Computed values

chlorinated monoclinic HfO2(-111), with 2.3 terminal Cl and 6.9 bridging Cl per nm², recoil ejection of HfCl from the surface, kick along the outward normal to the group HfCl as a whole with ligands that it shared with its neighbours, which has 4 Hf-O, 2 Hf-Cl and 2 Cl-Hf bonds to the surface and whose Hf lies 2.16 Å below the highest atom, 1.31 nm² cell at 0 K | r2SCAN molecular dynamics (remark: not checked against measurements) | estimated asymptotic outward kinetic energy of HfCl2O for an initial recoil energy of 24.13 eV: 2.04 eV | estimated asymptotic outward kinetic energy of HfCl2O for an initial recoil energy of 25.46 eV: 2.26 eV | estimated asymptotic outward kinetic energy of HfCl2O for an initial recoil energy of 26.86 eV: 0.97 eV